Computed values

Q: What does PBEsol on r2SCAN+rVV10 geometries give for an anatase TiO₂ supercell of 8 formula units with 2 Sc and 1 Mo substituting for Ti (most stable configuration found, fully relaxed cell, Cm symmetry, parent anatase axes a ≤ b) (remark: not checked against measurements)?
A: The average Born effective charge of Mo along the a axis is 6.95 e, the average Born dynamical charge of Mo along b is 7.26 e, the Born effective charge along c averaged over all Mo ions is 7.14 e, the average Born effective charge of O along the a axis is -3.06 e, the average Born dynamical charge of O along b is -2.99 e and the Born effective charge along c averaged over all O ions is -2.67 e.

Q: What does PBEsol on r2SCAN+rVV10 geometries give for anatase TiO2 with 2 La for Ti and 1 Mo for Ti in 8 formula units (lowest arrangement found, stress-free, space group P1, the ideal anatase cell's axes a ≤ b) (remark: not checked against measurements; the anatase cell is probably only metastable; the anatase cell is partly reconstructed)?
A: The average Born effective charge of Mo along the a axis is 4.45 e, the average Born dynamical charge of Mo along b is 6.99 e, the Born effective charge along c averaged over all Mo ions is 5.32 e, the average Born effective charge of O along the a axis is -2.66 e, the average Born dynamical charge of O along b is -2.84 e and the Born effective charge along c averaged over all O ions is -2.38 e.